| Formula | Symmetry | Case | Method | Remark | Result |
|---|---|---|---|---|---|
| Rh(CH3)(CO)2 on Rh(211) | - | - | rev-vdW-DF2 | this method missed its lab check | formation energy (reference phases: Rh(s), CH4(g), H2O(g), H2(g)) 2.04 eV |
| Si-terminated IrSi(011) with an adsorbed N atom (axes b < a < c) | - | - | r2SCAN+rVV10//rev-vdW-DF2 | the same calculation in rev-vdW-DF2 missed its lab check | reaction energy of formation from gaseous NH3 and gaseous H2 1.72 eV |
| V_O near the a-Al2O3/a-In3GaZn2O8 interface | - | a-In3GaZn2O8 side, 3.9 Å from interface 1, local coordination 1 Ga + 2 In + 1 Zn, Fermi level at the valence band maximum of a-In3GaZn2O8, O2 molecule reference | HSE06 | one site in one model; not converged with the cell's size; not checked against measurements | formation energy (q = 0) 3.16 eV |
| ruthenium aluminide | Pm-3m | fully relaxed (112)[-1-11] shear deformation | r2SCAN | past the first instability in r2SCAN | minimum acoustic wave modulus ρv_min² (24.5% shear strain) -16.1 GPa |
| Sc + I system (two neutral atoms in free space) | - | lowest-lying state found, measured from the free-atom dissociation limit | scalar-relativistic Hartree-Fock | not checked against measurements | potential energy of interaction with the atoms 0.25 Å apart 11328.2 eV; potential energy of interaction with the atoms 0.3 Å apart 7319.3 eV; potential energy of interaction with the atoms 0.35 Å apart 4945.5 eV; potential energy of interaction with the atoms 0.4 Å apart 3480.6 eV; potential energy of interaction with the atoms 0.45 Å apart 2538.7 eV; potential energy of interaction with the atoms 0.5 Å apart 1896.4 eV |
| a-InGaZnO4 obtained at a quenching rate of 270 K ps⁻¹ | - | O atom (bonded to 3 In; 3.19 Å from the defect) at an O vacancy holding one H (charge -1; as H on metal; the missing O was bonded to 2 In and 1 Ga; nearest metals Zn at 1.7 Å, In at 2.0 Å, In at 2.5 Å, Zn at 3.0 Å and Ga at 3.5 Å) | HSE06 on r2SCAN geometries | such values missed their lab check; a learned potential made the glass; it may ionize in a larger cell; metals trap two of the electrons, and in HSE06 such forms are almost never as stable as charge +1 | C_Q(¹⁷O) 4.00 MHz |
| β-silicon nitride | - | B_Si–P_Si, charge 0, atom: B with 4 N at 1.56 to 1.77 Å, part of the defect | PBEsol ΔSCF on r2SCAN geometries | such values missed their lab check, which had only other elements | B 1s core-level binding energy shift relative to substitutional B on the Si site in charge state -1 0.75 eV |
| free-standing (101) slab of polar orthorhombic (Pca21) HfO2 with 8 cation layers | - | polar axis [001], no adsorbates | PBEsol on r2SCAN+rVV10 geometries | not checked against measurements; it may have no barrier to the lower form; only metastable | E_vac at the face with positive polarisation charge referenced to E_vac at the face with negative polarisation charge -2.41 eV |
| gas-phase DEA channel Al(CF3)2 + e⁻ → Al(CF3)⁻ + CF3 | - | - | r2SCAN-D4//ωB97X-D3(BJ) | not checked against measurements | minimum energy thermochemically required for the reaction at 0 K 0.88 eV |
| gas-phase dissociation SiHMe3 → SiMe3 + H | - | - | r2SCAN-D4//ωB97X-D3(BJ) | not checked against measurements | BDE(0 K) 3.81 eV |
| clean (110)-oriented NiAl surface | - | N atom (bonded to 2 C and Zr, and to Al of the surface; one of 2 alike) of intact adsorbed Zr(NMe2)4, 1.08 nm⁻² coverage | PBEsol ΔSCF on r2SCAN+rVV10 geometries | not checked against measurements | N 1s CLS vs. N bonded to 2 C and Zr in gaseous tetrakis(dimethylamido)zirconium(IV), aligned to the vacuum level by adding the adsorbate-free slab's work function 0.07 eV |
| elementary step Ti(CH3)Cl3* + H* ⟶ Ti(CH3)Cl2* + HCl* on Al-terminated γ-phase TiAl(110) | - | - | optB88-vdW//rev-vdW-DF2 | this method puts whole depositions too far uphill | ΔE of reaction with adsorbates at infinite separation 2.16 eV |
| reaction RuCp2* → Ru(cyclo[CCHCHCHCH])(Cp)* + H* on Ru(0001) precovered with 1.3 (Cp) per nm² | - | supercell area of 1.59 nm² | RPBE//rev-vdW-DF2 | any barrier to entering the layer is left out | transition-state energy referenced to the vapour-phase reactant 1.07 eV |
| Fd-3m Si_(1−x)B_x with x = 0.781% (3.9×10²⁰ substitutional B atoms per cm³) | - | regularly spaced neutral dopants, constrained to the pristine r2SCAN cell, no SO coupling | LAK on r2SCAN geometries | not checked against measurements | Fermi level position below the valence band maximum 0.162 eV; CBM position above EF 1.287 eV |
| P substituting for Al at the coincidence interface of NiAl(110) with bcc Ta(110) | - | one solute atom per 0.70 nm², with Ta strained 0.1% and 0.1% to fit a 2:3 surface-cell match at 0° rotation | PBEsol | not checked against measurements; an idealized interface, with no sites tried inside the Ta | solute segregation energy to the energetically preferred site from a substitutional site in bulk NiAl (negative if bound) -0.69 eV |
| GaN (wurtzite), Ca content 12.5% and Si content 12.5% of cation sites | - | zero pressure, one Ga36Ca6Si6N48 SQS | HSE06 | the same calculation in r2SCAN+rVV10 missed its lab check | ordinary component of the high-frequency dielectric tensor, E ⊥ c 5.04; high-frequency dielectric constant parallel to the c axis 5.13 |